Calculated properties

binary-encounter-Bethe (BEB) theory on G0W0 levels//ωB97X-D3(BJ) gives gaseous RuCl(OH) (name: chloro(hydroxo)ruthenium) (remark: not checked against measurements) a σ_max (total electron-impact ionization) of 11.3 Å² and an electron energy E_max at peak ionization cross section of 76 eV.